First-principles data

At the r2SCAN level, a neutral Sn vacancy in NiAs-type SnCu (space group P63/mmc) (32-atom cell) shows a density of states within about 0.4 eV of the Fermi level of 0.302 states/eV per atom.